According to PBE, rock-salt ScSe (Fm-3m) has a density of states within about 0.2 eV of the Fermi level of 0.640 states/eV per atom and a mean Fermi velocity of 6.270 10⁵ m/s.
At the PBEsol level, rutile-type tantalum(IV) oxide (6 GPa) shows a density of states within about 0.2 eV of the Fermi level of 0.392 states/eV per atom.
At the PBE level, hexagonal FeInO3 (P63/mmc) (remark: doubtful) shows a density of states within about 0.2 eV of the Fermi level of 0.519 states/eV per atom.
At the rev-vdW-DF2 level, hexagonal PbGe (P63mc) shows a density of states within about 0.2 eV of the Fermi level of 0.178 states/eV per atom and a mean Fermi velocity of 4.095 10⁵ m/s.
According to PBEsol, hexagonal CuMgP (P-62m) has a density of states within about 0.2 eV of the Fermi level of 0.035 states/eV per atom.
At the WC level, tetragonal VInSrO4 (I4mm) (2.5 GPa) (remark: doubtful: the cells may be in different spin or electronic states, so their differences needn't come from the stated change) shows a density of states within about 0.2 eV of the Fermi level of 0.260 states/eV per atom.
According to PBE+D3(BJ), Li2Ag3In3 (Cm) (+3% biaxial strain in the (001) plane, other dimensions held) (remark: doubtful: the k-mesh, or the interpolation on it, may be too coarse) has a density of states within about 0.2 eV of the Fermi level of 0.306 states/eV per atom.
According to revPBE+D3(BJ)-ATM, B1 lanthanum monoantimonide (remark: doubtful) has a density of states within about 0.2 eV of the Fermi level of 0.144 states/eV per atom.